Calculations on BiAuSb (space group P2₁3) with r²SCAN yield a shear modulus of 22.3 GPa and a Young's modulus of 61 GPa.
Calculations on CaTh₄As₆O₂₄ (space group C2) with r²SCAN yield a shear modulus of 53 GPa and a Young's modulus of 138 GPa.
With r²SCAN, we obtain for Cd₂Zr₃B₄ (space group P3̄m1) a shear modulus of 71 GPa and a Young's modulus of 182 GPa.
Calculations on Al₃Ni₂La (space group Cmcm) with r²SCAN yield a shear modulus of 62 GPa and a Young's modulus of 155 GPa.
Calculations on Nb₂Be₇Li₂O₁₁ (space group R3m) with r²SCAN yield a shear modulus of 141 GPa and a Young's modulus of 342 GPa.
With r²SCAN, we obtain for AlOsRu₆Ti₆ (space group C2/m) a shear modulus of 121 GPa and a Young's modulus of 309 GPa.
With r²SCAN, we obtain for SnZr₃O (space group Cmcm) a shear modulus of 54 GPa and a Young's modulus of 144 GPa.
With r²SCAN, we obtain for Cu₃Pt₂ (space group R3̄m) a shear modulus of 79 GPa and a Young's modulus of 210 GPa.